Calculated properties

Q: What does rev-vdW-DF2 give for GaBN2 in P-6m2?
A: The minimum optical phonon frequency ω_min at the Γ point (imaginary modes negative) is -189.7 cm⁻¹.

Q: What does GGA-PBEsol give for TiNiCu2 in P21/m, no. 11?
A: The minimum optical phonon frequency ω_min at the Γ point (imaginary modes negative) is 108.0 cm⁻¹.

Q: What does optB88-vdW give for rutile magnesium difluoride (remark: doubtful: the differences between the cells may be largely numerical noise or rounding)?
A: The minimum optical phonon frequency ω_min at the Γ point (imaginary modes negative) is 64.49 cm⁻¹.

Q: What does PET-OMAD-S (machine-learned potential) give for GaAlBAs3 in Cm, no. 8?
A: The minimum optical phonon frequency ω_min at the Γ point (imaginary modes negative) is 82.71 cm⁻¹.

Task: estimate the MACE-MPA-0 (machine-learned potential) result for NbCo4Al3 in P4/mmm, no. 123.
Answer: minimum optical phonon frequency ω_min at the Γ point (imaginary modes negative) 99.41 cm⁻¹

Task: estimate the GGA-PBEsol result for In2GaSbN4 in Amm2, no. 38.
Answer: minimum optical phonon frequency ω_min at the Γ point (imaginary modes negative) 59.57 cm⁻¹

Task: estimate the r²SCAN result for Au3Cu3Sn2 in Pmmm.
Answer: minimum optical phonon frequency ω_min at the Γ point (imaginary modes negative) 28.14 cm⁻¹

Q: What does MACE-MPA-0 (machine-learned potential) give for TiMn2Cd in P4/mmm, no. 123?
A: The minimum optical phonon frequency ω_min at the Γ point (imaginary modes negative) is 100.7 cm⁻¹.

Task: estimate the GGA-PBEsol result for InBN2 in P3m1 (on the lattice of GaBN2).
Answer: minimum optical phonon frequency ω_min at the Γ point (imaginary modes negative) 149.0 cm⁻¹, orientationally averaged electronic relative permittivity ε_r,∞ 6.840 and orientationally averaged refractive index in the long-wavelength limit 2.615

Q: What does MACE-MPA-0 (machine-learned potential) give for Ir3Ge4 in R-3m, no. 166?
A: The minimum optical phonon frequency ω_min at the Γ point (imaginary modes negative) is 65.05 cm⁻¹.

Task: estimate the N12 result for MgNbRuAl in F-43m.
Answer: minimum optical phonon frequency ω_min at the Γ point (imaginary modes negative) 168.3 cm⁻¹ and Δn (n_e − n_o) 0.000

Task: estimate the EAM (force field) result for TiCu3Al2 in P63/mmc, no. 194 (remark: doubtful: it relaxed to a cell whose proportions differ from the given one's by over 8%).
Answer: minimum optical phonon frequency ω_min at the Γ point (imaginary modes negative) -71.59 cm⁻¹

Task: estimate the GGA-PBEsol result for Fe3Co3Mn2 in Fmmm, no. 69 (remark: doubtful).
Answer: minimum optical phonon frequency ω_min at the Γ point (imaginary modes negative) 137.7 cm⁻¹

Task: estimate the PET-OMat-S (machine-learned potential) result for Mn3VRh4 in Im-3m, no. 229.
Answer: minimum optical phonon frequency ω_min at the Γ point (imaginary modes negative) 56.41 cm⁻¹

Task: estimate the LDA result for Sb4TeSe3I4 in P3m1, no. 156.
Answer: minimum optical phonon frequency ω_min at the Γ point (imaginary modes negative) 53.05 cm⁻¹

Q: What does GGA-PBEsol give for Ca2LuAu7P3 in I-4m2, no. 119?
A: The minimum optical phonon frequency ω_min at the Γ point (imaginary modes negative) is -31.03 cm⁻¹.

Task: estimate the PET-OMat-S (machine-learned potential) result for TaNbPd3 in P4mm, no. 99.
Answer: minimum optical phonon frequency ω_min at the Γ point (imaginary modes negative) 56.09 cm⁻¹

Task: estimate the PET-MAD-S 1.6 (machine-learned potential) result for Y2AuMg in Fm-3m.
Answer: minimum optical phonon frequency ω_min at the Γ point (imaginary modes negative) 48.33 cm⁻¹

Task: estimate the PET-OMat-S (machine-learned potential) result for ordered Zn0.6Hg0.4S0.8Se0.2 in I-4m2, no. 119.
Answer: minimum optical phonon frequency ω_min at the Γ point (imaginary modes negative) 12.47 cm⁻¹

Q: What does SevenNet-0 (machine-learned potential) give for Hf4Pt3Au in Pm, no. 6?
A: The minimum optical phonon frequency ω_min at the Γ point (imaginary modes negative) is 29.99 cm⁻¹.

Task: estimate the PET-OMAD-S (machine-learned potential) result for Ge2CdBi2 in I4/mmm, no. 139.
Answer: minimum optical phonon frequency ω_min at the Γ point (imaginary modes negative) -38.53 cm⁻¹

Task: estimate the GGA-PBEsol result for HfAgCuAl in F-43m, no. 216.
Answer: minimum optical phonon frequency ω_min at the Γ point (imaginary modes negative) 123.7 cm⁻¹

Q: What does GGA-PBEsol give for AgZn5 in P4/mmm, no. 123?
A: The minimum optical phonon frequency ω_min at the Γ point (imaginary modes negative) is 45.58 cm⁻¹.

Q: What does SevenNet-l3i5 (machine-learned potential) give for hafnium(IV) silicate (HfSiO4) in F-43m, no. 216?
A: The minimum optical phonon frequency ω_min at the Γ point (imaginary modes negative) is 39.31 cm⁻¹.

Task: estimate the PET-OMat-S (machine-learned potential) result for CoPdNi6 in P-6m2, no. 187.
Answer: minimum optical phonon frequency ω_min at the Γ point (imaginary modes negative) 118.3 cm⁻¹

Task: estimate the GGA-PBEsol result for LaAg5 in F-43m, no. 216.
Answer: minimum optical phonon frequency ω_min at the Γ point (imaginary modes negative) 56.52 cm⁻¹

Task: estimate the PET-OMat-S (machine-learned potential) result for FeCo2Ni in I4/mmm, no. 139.
Answer: minimum optical phonon frequency ω_min at the Γ point (imaginary modes negative) 191.6 cm⁻¹

Task: estimate the GGA-PBEsol result for Na2LiTiCl6 in P-3m1, no. 164.
Answer: minimum optical phonon frequency ω_min at the Γ point (imaginary modes negative) -72.56 cm⁻¹

Task: estimate the rigid-ion Morse (force field) result for zirconium orthogermanate (ZrGeO4) in I-4m2, no. 119 (remark: doubtful: it relaxed to a cell whose proportions differ from the given one's by over 8%).
Answer: minimum optical phonon frequency ω_min at the Γ point (imaginary modes negative) 162.8 cm⁻¹

Task: estimate the rVV10 result for NbPtS3Se in P3m1, no. 156.
Answer: minimum optical phonon frequency ω_min at the Γ point (imaginary modes negative) 30.92 cm⁻¹

Task: estimate the r²SCAN result for KLuTe2 in R-3m, no. 166.
Answer: minimum optical phonon frequency ω_min at the Γ point (imaginary modes negative) 87.35 cm⁻¹

Q: What does GGA-PBEsol give for CsAu2Br3 in Cmcm, no. 63?
A: The minimum optical phonon frequency ω_min at the Γ point (imaginary modes negative) is -41.89 cm⁻¹, the orientationally averaged electronic relative permittivity ε_r,∞ is 4.861 and the orientationally averaged refractive index in the long-wavelength limit is 2.205.